Computed values

compound; space group; case; theory; remark; highest zone-center phonon frequency [cm-1]
ordered Sn0.5Ge0.5O2; Pmmm, No. 47; -; DFT-PBEsol; without LO-TO splitting; 831
SrMgGa3; I-4m2; on the lattice of SrMgAl3; DFT-PBEsol; without LO-TO splitting; 225
B19 MoIr; Pmma; -2% biaxial strain in the (001) plane; MACE-MPA-0 (machine-learned potential); without LO-TO splitting; 231
ZnTlAlSe3Te; P1; -1.5% biaxial strain in the (001) plane, other dimensions held; DFT-HSE06; without LO-TO splitting; 363
RbF2; I4/mmm, No. 139; +3% uniaxial strain along [100]; DFT-HSE06; without LO-TO splitting; 431
Hg2Zn4SeTe5; P3m1, No. 156; -; DFT-r2SCAN; without LO-TO splitting; 217
ScZrRh2; Fm-3m; -; rev-vdW-DF2; without LO-TO splitting; 242
NaAlSe2; C2, No. 5; -; DFT-PBEsol; without LO-TO splitting; 436
Cs2PdF3Cl; Amm2; -; DFT-PBEsol; without LO-TO splitting; 504
K3NaTe4O10; Pm; -; MACE-MPA-0+D3(BJ) (machine-learned potential); without LO-TO splitting; 810
H3OCl; R3m, No. 160; -; DFT (LDA); "doubtful: it relaxed to a cell whose proportions differ from the given one's by over 8%; without LO-TO splitting"; 2779
ZrSi2CGe2; Imm2; +1.5% biaxial strain in the (100) plane; DFT-PBEsol; without LO-TO splitting; 813
RbMg4P2Sb; P4/mmm, No. 123; -; DFT-r2SCAN; without LO-TO splitting; 335
MoSi2-type Ti2Pd; -; -; DFT-PBEsol; without LO-TO splitting; 315
ordered GeS1.5Se0.5; Pm, No. 6; +2% biaxial strain in the (100) plane, other dimensions held; r2SCAN+rVV10; without LO-TO splitting; 366
Nb2RuAl3; R-3m, No. 166; -; DFT-HSE06; without LO-TO splitting; 522